According to r2SCAN, SrCuSn3 (I4mm, no. 107) has a formation energy per atom of -0.34 eV per atom.
According to r2SCAN, SiGeS4 (P21) (remark: doubtful: it includes the strain energy of another functional's geometry) has a mixing energy relative to SiS2 and GeS2 in the P21/c structure of 0.160 meV per atom.